Calculated properties

| Crystal | Space group | System | Theory | Remark | Result |
|---|---|---|---|---|---|
| Pt3PdGe2(010) surface | Pmc21, No. 26 | thickness t = 15.2 Å | HSE | - | density of states N(E) averaged over approximately EF ± 0.2 eV 0.198 states/eV per atom |
| Ga4Ti2Ca | I4/mmm, No. 139 | - | r2SCAN+rVV10 | - | density of states N(E) averaged over approximately EF ± 0.4 eV 0.704 states/eV per atom |
| Al2GaN3(100) surface | I-4m2, No. 119 | thickness t = 6.3 Å | SevenNet-l3i5 (machine-learned potential) | - | surface energy per unit area 2.03 J/m2 |
| In2Ge(110) surface | Fm-3m, No. 225 | thickness t = 7.2 Å | WC | doubtful: it includes the strain energy of another functional's geometry | surface energy per unit area 0.51 J/m2 |
| RhWNb6(100) surface | I4/mmm, No. 139 | thickness t = 11.4 Å | HSE12 | doubtful: it includes the strain energy of another functional's geometry | surface energy per unit area 2.73 J/m2 |
| KPO2H2 | C2/c, No. 15 | silicon replacing phosphorus (Si(P)), 1-in-4 replacement | r²SCAN | - | total spin moment per cell 1 Bohr magnetons; highest spin moment of any atom 0.215 Bohr magnetons |
| ordered ScTe0.5S0.5 | R3m, No. 160 | - | GGA-PBEsol | without LO-TO splitting | maximum zone-center phonon frequency (no LO-TO splitting) 348 cm⁻¹ |
| AgNiPt4 | P4/mmm, No. 123 | - | GGA-PBEsol | - | formation energy from the elements -0.02 eV atom⁻¹ |
| Ga4BNP4 | R3m, No. 160 | - | PBE0 | - | calculated largest gap near EF 1.300 eV; calculated energy gap between occupied and unoccupied states 1.300 eV |
| Rh2FeSe4 | P-1, No. 2 | gold replacing iron (Au(Fe)), 1-in-4 replacement | r²SCAN | - | a-axis length 3.749 Å; lattice parameter b 6.487 Å; lattice constant c 6.725 Å; average distance from the dopant site to its 8 nearest neighbors 2.754 Å; relative variation of the volume per atom 1.696 % |
| Cs2PoAt6(111) surface | Fm-3m, No. 225 | thickness t = 6.9 Å | GGA-PBEsol | - | electron affinity χ 4.23 eV |
| Ag5Cu3 | R-3m | Pd substituting for Ag (site 2 of 3), 1 in 20 | r2SCAN+SOC | - | density of states N(E) averaged over approximately EF ± 0.4 eV 0.267 states/eV per atom |
| SrZn2Al5 | Immm | (010) surface, 18.3 Å film | MACE-MPA-0 (machine-learned potential) | - | surface energy per unit area 0.85 J/m2 |
| Al4Ni2RhRu | P4/mmm, No. 123 | copper replacing ruthenium (Cu(Ru)), 1-in-4 replacement | r²SCAN | - | density of states N(E) averaged over approximately EF ± 0.4 eV 0.415 states/eV per atom |
| Al4PtCo3 | Im-3m, No. 229 | - | PET-OMat-S (machine-learned potential) | - | B0 167 GPa |
| ReAcMgO6 | P312, No. 149 | neutral interstitial rhenium (Re(i)), periodic cell with 27 atoms | r²SCAN | - | max. displacement of host atoms 2.706 Å |
| BeCdO2 | I-42d | - | PBE0 | - | calculated largest gap near EF 3.662 eV; calculated energy gap between occupied and unoccupied states 3.662 eV |
| SnTi2ZrZn2O10 | Cm, No. 8 | - | HSE | - | crystal density 5.015 g cm⁻³; average nearest-neighbor distance 1.931 Å; a-axis length 10.05 Å; lattice parameter b 3.820 Å; lattice constant c 10.30 Å; β angle of the conventional unit cell 92.15 ° |
| Ti2AgCu3 | P3m1 | (11-20) surface, 5.4 Å film | GGA-PBEsol | - | electron work function 3.74 eV |
| Bi4RhLa2 | P-4m2, No. 115 | neutral interstitial lanthanum (La(i)), periodic cell with 28 atoms | BEEF-vdW | - | density of states N(E) averaged over approximately EF ± 0.4 eV 0.604 states/eV per atom |
| Pd6VSb | P4/mmm, No. 123 | neutral antimony antisite on the vanadium site (Sb(V)), 32-atom simulation cell, with respect to the elemental phases | PET-OMat-S (machine-learned potential) | - | formation energy -0.36 eV |
| La2YIn3Te6 | C2/m | (010) surface, 20.0 Å film | r2SCAN+SOC | doubtful: it includes the strain energy of another functional's geometry | surface energy per unit area 0.50 J/m2 |
| SbInSeTe2 | R3m | sheet, 1 layer | r2SCAN+D3(BJ) | - | calculated VBM–CBM gap 0.74 eV |
| Mg4AgGa5 | P4/mmm | (110) surface, 8.5 Å film | HSE | - | density of states N(E) averaged over approximately EF ± 0.2 eV 0.336 states/eV per atom |